Calculated properties

Formula	Space group	System	Method	Median free path (heat carriers) [nm]	Median speed (heat carriers) [km/s]	Median lifetime (heat carriers) [ps]
CaBiO3	#146	evaluated at temperature T = 600 K	r2SCAN	22	2.4	7.5
hexagonal InGaO3	-	evaluated at temperature T = 600 K	r2SCAN	41	3.4	10